SOGGA predicts that a neutral C interstitial in Ti6CO2 [Pnnm] (36-atom cell, from the pure elements) (remark: doubtful: it includes the strain energy of another functional's geometry) has a formation enthalpy of -1.5 eV. r²SCAN+SOC predicts that neutral antisite aluminum on the niobium sublattice (site 1 of 2) in rhombohedral Nb₃Al₄C₆ [R-3m] (52-atom supercell, elemental reference states) has a formation enthalpy of 2.2 eV. vdW-DF gives a neutral tantalum monovacancy (site 1 of 2) in hexagonal W₂Ta₃N₅ [P-6m2] (40-atom supercell, elemental reference states) (remark: doubtful: it includes the strain energy of another functional's geometry) a formation enthalpy of 0.5 eV. HSE06 gives neutral nitrogen in an interstitial position in tetragonal Ga₂Rh₂Sr [I4/mmm] (25-atom supercell, elemental reference states) (remark: doubtful: it includes the strain energy of another functional's geometry) a formation enthalpy of 0.8 eV. PBEsol gives a neutral zinc monovacancy in orthorhombic ZnCd₂MgTe₄ [Pmm2] (32-atom supercell, elemental reference states) a formation enthalpy of 2.5 eV. HSE06 predicts that a neutral molybdenum monovacancy (site 1 of 2) in trigonal Mo₂WCr₃C₆ [P3m1] (48-atom supercell, elemental reference states) (remark: doubtful: it includes the strain energy of another functional's geometry) has a formation enthalpy of 6.4 eV. r²SCAN+SOC predicts that a neutral cadmium monovacancy (site 3 of 4) in monoclinic Cd₂SSe [Cm] (32-atom supercell, elemental reference states) (remark: doubtful: it includes the strain energy of another functional's geometry) has a formation enthalpy of 4.1 eV. MACE-MPA-0 (machine-learned potential) predicts that neutral antisite zirconium on the gallium sublattice in tetragonal GaCuZr₄ [I422] (24-atom supercell, elemental reference states) (remark: doubtful: it relaxed to a cell whose proportions differ from the given one's by over 8%) has a formation enthalpy of 2.0 eV. r2SCAN predicts that a neutral Rb vacancy in CsRbTe [P4/nmm] (24-atom cell, from the pure elements) has a formation enthalpy of 2.9 eV. HSE06 predicts that a neutral Mg-on-Se antisite (5-fold site) in Ba3MgLa3Se8 [R-3m] (30-atom cell, from the pure elements) (remark: doubtful: it includes the strain energy of another functional's geometry) has a formation enthalpy of 5.6 eV. PET-OMat-S (machine-learned potential) gives a neutral iridium monovacancy (site 1 of 4) in tetragonal Ir₉Hf₂Sc [P4/mmm] (24-atom supercell, elemental reference states) a formation enthalpy of 2.4 eV. AM05 gives neutral nitrogen in an interstitial position in cubic Zn₄WHf [F-43m] (24-atom supercell, elemental reference states) (remark: doubtful: it includes the strain energy of another functional's geometry) a formation enthalpy of -0.5 eV. r2SCAN gives a neutral cobalt monovacancy in cubic CuCo₄Ta [F-43m] (24-atom supercell, elemental reference states) a formation enthalpy of 1.1 eV. r²SCAN+D3(BJ)-ATM predicts that a neutral silver monovacancy (site 2 of 2) in triclinic SnAg₂SrS₃Se [P1] (32-atom supercell, elemental reference states) has a formation enthalpy of 0.3 eV. r2SCAN gives a neutral hafnium monovacancy (site 1 of 2) in monoclinic Al₃Ta₂Hf₄C₃ [C2/c] (24-atom supercell, elemental reference states) a formation enthalpy of 4.9 eV. LDA gives neutral antisite vanadium on the iridium sublattice in tetragonal IrV₂Ti [P4₂/mmc] (32-atom supercell, elemental reference states) (remark: doubtful: it includes the strain energy of another functional's geometry) a formation enthalpy of 2.4 eV. LDA gives a neutral selenium monovacancy (next to 6 Sc) in monoclinic Sc₄CaSe₅ [C2/m] (30-atom supercell, elemental reference states) (remark: doubtful: it includes the strain energy of another functional's geometry) a formation enthalpy of 4.4 eV. r²SCAN+rVV10 gives neutral antisite cobalt on the germanium sublattice in hexagonal Co₆BGe₂ [P-62m] (27-atom supercell, elemental reference states) (remark: doubtful: it includes the strain energy of another functional's geometry) a formation enthalpy of 0.2 eV. r2SCAN predicts that neutral hydrogen in an interstitial position in rhombohedral Mo₆KS₈ [R-3] (30-atom supercell, elemental reference states) has a formation enthalpy of 0.0 eV. r2SCAN predicts that a neutral rhodium monovacancy in rhombohedral Pt₃RhCa₂ [R-3m] (24-atom supercell, elemental reference states) has a formation enthalpy of 1.5 eV. r²SCAN+D4 predicts that a neutral Te vacancy (site 3 of 4) in Cd3ZnTe4 [Pm] (32-atom cell, from the pure elements) (remark: doubtful: it includes the strain energy of another functional's geometry) has a formation enthalpy of 3.0 eV. r²SCAN+SOC predicts that neutral antisite copper on the silver sublattice in rhombohedral Cu₆Ag [R-3] (28-atom supercell, Cu-rich conditions) (remark: doubtful: it includes the strain energy of another functional's geometry) has a formation enthalpy of 0.1 eV. r2SCAN gives a neutral sulfur monovacancy (site 1 of 3) in monoclinic Cd₆S₅Se [C2] (36-atom supercell, elemental reference states) a formation enthalpy of 3.0 eV. optB88-vdW predicts that neutral antisite aluminum on the yttrium sublattice in trigonal Al₃Sc₂YN₆ [P-3m1] (48-atom supercell, elemental reference states) (remark: doubtful: it includes the strain energy of another functional's geometry) has a formation enthalpy of 0.8 eV. HSE06 predicts that a neutral Ni vacancy in CaPdNi2 [R-3m] (36-atom cell, from the pure elements) (remark: doubtful: it includes the strain energy of another functional's geometry) has a formation enthalpy of 1.0 eV. r2SCAN predicts that a neutral carbon monovacancy (next to 2 Hf and 4 Ti) in orthorhombic Ti₂Hf₃C₂N₃ [Imm2] (50-atom supercell, elemental reference states) has a formation enthalpy of 1.4 eV. r2SCAN gives neutral antisite arsenic on the indium sublattice (site 5 of 5) in trigonal AlIn₅As₆ [P3m1] (36-atom supercell, elemental reference states) a formation enthalpy of 2.1 eV. HSE06 predicts that neutral antisite boron on the antimony sublattice (site 2 of 3) in trigonal B₆P₂AsSb₃ [P3m1] (48-atom supercell, elemental reference states) (remark: doubtful: it includes the strain energy of another functional's geometry) has a formation enthalpy of 2.2 eV. PBEsol predicts that neutral antisite palladium on the gallium sublattice (4-fold site) in tetragonal Ga₃Pd₄Y₂Ge [P-4m2] (30-atom supercell, elemental reference states) has a formation enthalpy of 0.5 eV. r²SCAN+SOC gives a neutral Bi vacancy in BaMg2Bi2 [I4/mmm] (45-atom cell, from the pure elements) a formation enthalpy of 2.6 eV. r2SCAN gives a neutral Pt vacancy (next to 4 Mn and 8 Pt) in MnCoPt6 [P4/mmm] (32-atom cell, from the pure elements) (remark: not the ground state) a formation enthalpy of 1.7 eV. SevenNet-0 (machine-learned potential) predicts that a neutral cadmium monovacancy in orthorhombic CdGdCsSe₃ [Cmcm] (36-atom supercell, elemental reference states) has a formation enthalpy of 1.8 eV.